amorphous InGaZnO₄ (a-InGaZnO₄), O atom (bonded to 1 In, 2 Ga and 1 Zn; 2.59 Å from the defect) at interstitial H (charge -1; as H on metal; nearest metals Zn at 1.6 Å, Zn at 1.7 Å, In at 3.2 Å, In at 3.2 Å and Ga at 3.3 Å)
functional: r²SCAN
remark: not checked against measurements; a learned potential made the glass; usually not the lowest form at this charge; without the cell's charged background, about 0.2 eV higher per unit of positive charge; with the core hole its sign may differ
initial-state O 1s core-level binding energy shift relative to the O average in the defect-free film: 0.12 eV
initial-state O 1s core-level binding energy shift relative to the same atom in the defect-free structure: -0.15 eV